DFT results

IrO3 [R-3c], neutral Ir vacancy, 32-atom cell, O-rich by r2SCAN meta-GGA (remark: doubtful) → E_form 4.7 eV
Y3PtZn2 [P-3m1], (10-10) surface, 8.5 Å film by DFT-LDA → electronic density of states near the Fermi level (within about 0.2 eV) 0.831 states/eV per atom
Zr2CoGa3 [P63/mmc], (10-10) surface, 4.5 Å film by DFT (PBEsol) → surface energy per unit area 1.8 J/m2
LuScTa2O8 [P2] by r2SCAN meta-GGA → formation energy from the elements -3.5 eV atom⁻¹
orthorhombic Pt₂RhB [Pmmn] by HSE06 hybrid DFT → electronic density of states near the Fermi level (within about 0.2 eV) 0.443 states/eV per atom
InGaO2 [R-3m], (10-10) surface, 3.5 Å film by r2SCAN+D4 → surface energy per unit area 1.3 J/m2
orthorhombic Zn₂LaGeN [Cmcm] by r2SCAN meta-GGA → formation energy from the elements -0.7 eV atom⁻¹
monoclinic Hf₅C₄N [C2/m], (100) face, 14.1 Å thick film by HSE06 hybrid DFT (remark: doubtful: it includes the strain energy of another functional's geometry) → surface energy per unit area 4.4 J/m2
monoclinic TaZr₂Se₆ [C2/m], 2D sheet, 1L by r2SCAN+D3(BJ) → energy of cleavage 0.4 J/m2
Mg5MnS6 [C2/m] by HSEsol → calculated widest band gap in the vicinity of the Fermi level 2.970 eV, calculated energy gap between occupied and unoccupied states 2.970 eV, largest local magnetic moment (spin contribution) 4.566 μ_B
V3CrSe8 [R-3m], sheet, 1 layer by vdW-DF-C09 → electronic density of states near the Fermi level (within about 0.2 eV) 0.685 states/eV per atom, spin polarisation near the Fermi level 53.65 %, largest local magnetic moment (spin contribution) 2.635 μ_B
tetragonal Fe₅TaTi₄ [P4/mmm] by EAM (force field) → arithmetic mean of the Voigt and Reuss shear moduli 55.01 GPa, E_Hill 146.7 GPa, elastic stiffness coefficient c11 180.2 GPa, elastic stiffness coefficient c12 130.7 GPa, elastic stiffness coefficient c13 130.0 GPa, elastic stiffness coefficient c33 179.3 GPa
trigonal Cu₆La₂P₃ [P31m], neutral P(Cu) (7-fold site), vs. pure elements, 33 atoms/cell by r2SCAN meta-GGA → E_form 0.4 eV
tetragonal NbTa₂ [I4/mmm], (100) face, 6.6 Å thick film by r2SCAN meta-GGA → electronic density of states near the Fermi level (within about 0.2 eV) 1.198 states/eV per atom
tetragonal In₂PdIrBa [P4/nmm], (100) face, 9.3 Å thick film by HSE06 hybrid DFT → electronic density of states near the Fermi level (within about 0.2 eV) 0.431 states/eV per atom
trigonal ordered In₀.₅Ga₀.₅As₀.₂₅Sb₀.₇₅ [P3m1], (112̄0) face, 6.6 Å thick film by r2SCAN+D3(BJ) → surface energy per unit area 0.5 J/m2
rhombohedral AgPt₃Ca₄ [R3̄m], (101̄0) face, 7.1 Å thick film by r2SCAN+SOC (remark: doubtful: it includes the strain energy of another functional's geometry) → surface energy per unit area 0.9 J/m2
triclinic MgCaP₂Te₅Se [P1] by MACE-MPA-0+D3(BJ) (machine-learned potential) → formation energy from the elements -0.5 eV atom⁻¹
trigonal WAl₂O₆ [P3̄1m], (112̄0) face, 7.2 Å thick film by r2SCAN meta-GGA (remark: doubtful: the cell's symmetry or starting geometry may have kept it from a lower structure) → ionization energy 7.4 eV
Ti3Ge [Cmcm], (010) surface, 9.1 Å film by WC → calculated bandgap 0.0 eV
monoclinic Al₆WNb [C2/m], (010) face, 5.8 Å thick film by r2SCAN meta-GGA → electronic density of states near the Fermi level (within about 0.2 eV) 0.316 states/eV per atom
enargite-type copper selenophosphate, Ag(Cu) (site 1 of 2), substituted fraction x = 1/12 by r2SCAN meta-GGA → substitutional energy 0.2 eV
monoclinic Zn₉Mg₂Ca [C2/m], Al(Zn) (site 2 of 3), substituted fraction x = 1/27 by GAM → electronic density of states near the Fermi level (within about 0.4 eV) 0.279 states/eV per atom
tetragonal CuMoTi₂ [P4/mmm], (110) face, 8.9 Å thick film by DFT-LDA → electronic density of states near the Fermi level (within about 0.2 eV) 1.062 states/eV per atom
trigonal ordered Hf₀.₆Zr₀.₄S₀.₂Se₁.₈ [P3m1], neutral V(Se) (site 7 of 9), 45-atom simulation cell by DFT-LDA (remark: doubtful) → total spin moment m_s of the cell 0.002 μ_B, largest local magnetic moment (spin contribution) 0.000 μ_B
hexagonal Au₂ScMgSi₂ [P6̄m2] by r2SCAN+SOC → electronic density of states near the Fermi level (within about 0.2 eV) 0.298 states/eV per atom
CsTl2NbTe4 [I-42m] by SOGGA11-X → calculated bandgap 3.8 eV
orthorhombic Zn₅Hg₂Se₇ [Imm2], Sb(Hg), substituted fraction x = 1/4 by HSE06 hybrid DFT → substitutional energy 2.3 eV
In3Bi3Te5Se [Cm] by HSE06 hybrid DFT (remark: doubtful: the k-mesh, or the interpolation on it, may be too coarse) → energy of mixing ΔE_mix (reference states: InBiTe₂ and InBiSe₂, both in space group R3m) 8.282 meV atom⁻¹
hexagonal Fe₃As [P6₃/mmc], (101̄0) face, 4.3 Å thick film by optB86b-vdW (remark: doubtful: it includes the strain energy of another functional's geometry) → surface energy per unit area 1.2 J/m2
orthorhombic Al₆TaTi₅ [Cmmm], vanadium incorporated on the Ti sublattice (next to 8 Al, 1 Ta and 3 Ti), substituted fraction x = 1/15 by mBEEF → electronic density of states near the Fermi level (within about 0.4 eV) 0.692 states/eV per atom
infinite-layer CuCaO₂, F(O), substituted fraction x = 1/16 by r2SCAN+D3(BJ) → substitutional energy -1.3 eV